compound, system, functional, remark, segregation energy from a substitutional site in bulk Mo (negative if bound) [eV]
Sb at the Σ13 (510)[001] symmetric tilt grain boundary in bcc Mo, "substituting for Mo 3.0 Å from the boundary plane, one solute atom per 0.76 nm²", r2SCAN, this method missed its lab check, 0.08